{"compound": "Sn2Zn3O5", "space_group": "R3m", "method": "SevenNet-0 (machine-learned potential)", "average volume per atom [Å^3/atom]": 15.0}